DFT results

We ran r²SCAN on NaLiH₂Se₂ (Pnn2) and found that its me* is 0.40 m₀.
When a two-dimensional crystal of Bi₂O₂BrI (P4mm) (2 layers thick) is calculated with HSE06+D3(BJ), the me* is 0.23 m₀.
We ran r2SCAN+D3(BJ) on a two-dimensional crystal of InBiS (C2/m) (1 layer thick) and found that its me* is 0.23 m₀.
When Sr₈N₄O (F-43m) is calculated with r²SCAN, the me* is 0.77 m₀.
We ran r2SCAN-L on In₂SiS₂Se (P-1) (remark: doubtful) and found that its me* is 0.44 m₀.
When a two-dimensional crystal of GeI₂ (R-3m) (3 layers thick) is calculated with r²SCAN, the me* is 0.23 m₀.
When Cs3K2AgSb2 (R-3m) is calculated with r²SCAN, the me* is 0.21 m₀.
When AuCNS (C2/c) is calculated with r²SCAN (remark: doubtful), the me* is 0.48 m₀.
We ran GGA-PBEsol on SrAl2S2Se2 (Cccm) and found that its me* is 0.25 m₀.
We ran GGA-PBEsol on NaTl₂CrCl₆ (P-3m1) and found that its me* is 1.55 m₀.
We ran WC on CsHF2 (C2/m) and found that its me* is 0.54 m₀.
When Hg₂Zn₃S₄Se (Cm) is calculated with GGA-PBEsol, the me* is 0.08 m₀.